{"formula": "amorphous InGaZnO4 of low density (4.75 g/cm³)", "case": "O atom (of a hydroxyl; neighbours Zn at 2.11 Å (which has 3 O), In at 2.16 Å (5 O), Ga at 2.28 Å (5 O); H at 0.965 Å; 0.97 Å from the defect) at interstitial H (charge -1; as a hydroxyl; nearest metals Zn at 2.6 Å, In at 2.7 Å, Ga at 2.7 Å, Zn at 2.8 Å and Ga at 2.9 Å)", "xc": "LAK ΔSCF on r2SCAN geometries", "remark": "a learned potential made the glass; metals trap two of the electrons, and in HSE06 such forms are almost never as stable as charge +1; includes a lasting rearrangement of the glass; without the cell's charged background, about 0.2 eV higher per unit of positive charge", "O 1s core-level shift (CLS) from the mean O binding energy in the pristine film [eV]": 1.42}
{"formula": "diamond cubic silicon", "sg": "Fd-3m", "case": "osmium interstitial defect, charge 0, spin 1, about Td symmetry, nucleus: Si with 4 Si at 2.32 to 2.39 Å and 1 Os at 2.45 Å, 2.45 Å from the atom with the most spin, mean of 4 alike", "xc": "DFT-HSE06", "remark": "the isotropic part lacks core polarization", "isotropic part of the ²⁹Si hyperfine tensor [MHz]": -11.0, "silicon-29 dipolar hyperfine coupling constant (A∥ − A_iso)/2 [MHz]": 5.02}
{"formula": "RuO on Ru(0001) with 3.9 preadsorbed CO per nm²", "case": "in-plane cell area 1.02 nm²", "xc": "optB88-vdW//rev-vdW-DF2", "remark": "the same calculation in rev-vdW-DF2 missed its lab check on clean surfaces", "formation energy (reference species: Ru(s), H2O(g), H2(g)) [eV]": 1.13, "coverage-induced change in adsorption energy from the clean surface (positive if weaker) [eV]": 0.05}
{"formula": "boron at a Σ5 (001) twist grain boundary in face-centered cubic rhodium", "case": "interstitial solute, N/A = 1.38 nm⁻²", "xc": "PBEsol + Landauer transport", "remark": "the same calculation in r2SCAN missed its lab check on pure metals' clean boundaries; the solute changed the boundary's structure; may not be converged", "solute contribution to the specific grain boundary resistance [fΩ m²]": -0.010, "specific resistance [fΩ m²]": 0.411, "mean electron reflectivity [%]": 49.3, "Landauer conductance divided by cross-sectional area [×10¹⁵ S/m²]": 1.199}
{"formula": "a-SiO2 (4.1 OH/nm²)", "case": "C atom (in a molecule with no bond to the surface; bonded to 3 H and C; one of 2 alike) of intact adsorbed acetone, coverage 0.69 × 10¹⁴ cm⁻²", "xc": "r2SCAN ΔSCF on r2SCAN+rVV10 geometries", "remark": "its lab check passed, but had no case like this; one small patch, and a learned potential made the glass; the surface is metastable, as it has a lower form; at best metastable, as a reacted form is lower", "C 1s XPS binding energy referred to the vacuum level of the surface before adsorption and calibrated to a single measured peak [eV]": 291.05}
{"formula": "gas-phase reaction SiH3OCH3 → SiH2OCH3 + H", "xc": "a collision-limit estimate on ωB97M(2)//PBE0-D3(BJ) with Lindemann falloff", "remark": "not checked against measurements", "lg(k_upper / s⁻¹) at 300 °C, 100 Pa of N2": -18.3}
{"formula": "the gas-phase dissociation Zr(MeCp)2Me(OMe) → Zr(MeCp)2Me + OCH3", "xc": "r2SCAN-D4//ωB97X-D3(BJ)", "remark": "not checked against measurements", "bond strength (BDE, 0 K) [eV]": 4.18}
{"formula": "p(2×1)-O/Mo(110) (0.5 ML, threefold hollow)", "case": "Xe atom (no bond to the surface) of reacted XeF2 (split into Xe (with no bond to the surface) and 2 × F (on Mo)), coverage 0.89 × 10¹⁴ cm⁻²", "xc": "r2SCAN+rVV10", "remark": "other products may be lower", "height h above the top non-H atom of the adsorbate-free slab [Å]": 2.5}